Simulation summary

| Crystal | Space group | Method | Result |
|---|---|---|---|
| V12Rh3Si | Pmmm | r2SCAN | elastic constant (C44) 95.9 GPa; elastic constant (C55) 97.8 GPa; elastic constant (C66) 95.2 GPa |
| BiIrF₈ (bismuth iridium fluoride) | P2₁/m | r²SCAN+rVV10 | elastic constant (C44) 11.9 GPa; elastic constant (C55) 14.1 GPa; elastic constant (C66) 9.8 GPa; elastic constant (C15) 6.5 GPa; elastic constant (C25) 2.8 GPa; elastic constant (C35) 0.0 GPa |
| Ca₂AlO₃F | P4/nmm | r2SCAN | bulk modulus 135 GPa |
| Pb₃PoO₄Br₂ | Amm2 | HSE06 | theoretical band gap 2.6 eV |
| Ni₂(OH)₃Cl | R-3m | r²SCAN+U | electron mass (in the ab plane) 4.6 m_e; electron mass (along c) 5.2 m_e |
| Au-In compound Au₁₀In₃ | P6₃/m | r2SCAN | colour CIELAB (L*) 84; colour CIELAB (a*) 6; colour CIELAB (b*) 2; colour CIELAB (C*) 6 |
| CsAgUSe₃ (cesium silver uranium selenide) | Cmcm | r²SCAN+rVV10 | field gradient Vzz (Cs) 5.66 ×10²¹ V/m²; field gradient's asymmetry (Cs) 0.11; quadrupole coupling size (Cs) 0.469 MHz; highest NQR line (Cs) 0.100 MHz; field gradient Vzz (Ag) -3.22 ×10²¹ V/m²; field gradient's asymmetry (Ag) 0.36 |
| Sr₃Au₂Si₄ (strontium gold silicide) | C2/m | r2SCAN | elastic constant (C11) 104 GPa; elastic constant (C12) 46.6 GPa; elastic constant (C13) 43.1 GPa; elastic constant (C22) 125 GPa; elastic constant (C23) 52.6 GPa; elastic constant (C33) 118 GPa |